Calculations on Ga-site B (next to 1 As and 3 P) in ordered In$_{0.25}$Ga$_{0.75}$P$_{0.75}$As$_{0.25}$ in #38 (on 1 of 12 sublattice sites) with r2SCAN yield a substitution energy of 1.58 eV.

With r2SCAN+rVV10, we obtain for Sn-site Hf in Sr$_2$SnO$_4$ in #64 (on 1 of 4 sublattice sites) a substitution energy of -5.58 eV.

With r2SCAN, we obtain for Nb-site Mn (site 1 of 3) in Nb$_5$Mo in #123 (on 1 of 20 sublattice sites) a substitution energy of 0.42 eV.

With BLYP, we obtain for Fe-site Au in FeRh$_6$Pt in #123 (on 1 of 4 sublattice sites) (remark: doubtful: it includes the strain energy of another functional's geometry) a substitution energy of 1.01 eV.

Calculations on Pt-site In in Cu3Au-type Pt$_3$Sn (on 1 of 24 sublattice sites) with PBEsol yield a substitution energy of 0.87 eV.

With r2SCAN+rVV10, we obtain for O-site C in ZrSiO$_4$ in #141 (on 1 of 24 sublattice sites) a substitution energy of 8.90 eV.

Calculations on S-site Br in Sc$_4$NS in #12 (on 1 of 6 sublattice sites) with HSE06 yield a substitution energy of 2.81 eV.

With HSE06, we obtain for Si-site Au (site 2 of 3) in Nb$_5$Si$_3$ in #69 (on 1 of 12 sublattice sites) (remark: doubtful) a substitution energy of 2.53 eV.

Calculations on Fe-site Al in FeCo$_3$PtNi$_3$ in #166 (on 1 of 4 sublattice sites) with HSE06 (remark: doubtful: it includes the strain energy of another functional's geometry) yield a substitution energy of -0.46 eV.

Calculations on Hg-site Ga (site 1 of 2) in MgCd$_3$Hg$_2$S$_6$ in #8 (on 1 of 6 sublattice sites) with vdW-DF3-opt2 (remark: doubtful: it includes the strain energy of another functional's geometry) yield a substitution energy of -0.63 eV.

Calculations on Pd-site Ru in L12 FePd$_3$ (on 1 of 24 sublattice sites) with SevenNet-l3i5 (machine-learned potential) yield a substitution energy of 0.80 eV.

With r2SCAN, we obtain for Ir-site Ag (site 1 of 2) in Zr$_2$MnIr$_2$CuAl$_2$ in #115 (on 1 of 8 sublattice sites) a substitution energy of 2.61 eV.

Calculations on Ga-site Sn (site 2 of 3) in Ca$_2$Pd$_3$AuGa$_4$ in #21 (on 1 of 12 sublattice sites) with HSE06 (remark: doubtful: it includes the strain energy of another functional's geometry) yield a substitution energy of 0.20 eV.

Calculations on Se-site Cl (site 2 of 3) in Pb$_3$SnSSe$_3$ in #25 (on 1 of 12 sublattice sites) with LDA (remark: doubtful: it includes the strain energy of another functional's geometry) yield a substitution energy of -0.61 eV.

With HSE06, we obtain for Si-site Ga (3-fold site) in Hf$_3$Cu$_4$Si$_4$ in #12 (on 1 of 12 sublattice sites) a substitution energy of 0.25 eV.

Calculations on Se-site Br (site 1 of 4) in KSb$_2$Se$_4$ in #2 (on 1 of 16 sublattice sites) with HSE06 (remark: doubtful: it includes the strain energy of another functional's geometry) yield a substitution energy of 0.22 eV.

With MACE-MPA-0 (machine-learned potential), we obtain for Mg-site Te in ilmenite-type MgGeO$_3$ in #148 (on 1 of 8 sublattice sites) a substitution energy of 7.65 eV.

Calculations on Fe substituting for Pt in PtAuCuIn in I-4m2 (1 in 8) with BEEF-vdW (remark: doubtful: it includes the strain energy of another functional's geometry) yield a substitution energy of 1.28 eV.

With LDA, we obtain for Sb substituting for Te (site 1 of 6) in Sn3Ge5Se2Te6 in Cm (1 in 18) a substitution energy of 0.66 eV.

Calculations on Cd substituting for Ta in monoclinic LaTaO4 in P21/c (1 in 4) with SevenNet-0+D3(BJ) (machine-learned potential) yield a substitution energy of 10.96 eV.

Calculations on Nb-site Ba in anti-NiAs-type NbN (on 1 of 24 sublattice sites) with HSE06 yield a substitution energy of 6.81 eV.

Calculations on Te-site Br (12-fold site) in Pd$_{20}$Te$_7$ in #148 (on 1 of 14 sublattice sites) with PBEsol yield a substitution energy of 1.54 eV.

With optB86b-vdW, we obtain for Cu-site Pb in Pt$_7$Cu in #225 (on 1 of 4 sublattice sites) (remark: doubtful: it includes the strain energy of another functional's geometry) a substitution energy of 0.40 eV.

Calculations on Ba-site Sc (site 1 of 3) in hexagonal perovskite Ba$_5$Ta$_4$O$_{15}$ (on 1 of 5 sublattice sites) with r2SCAN yield a substitution energy of 2.24 eV.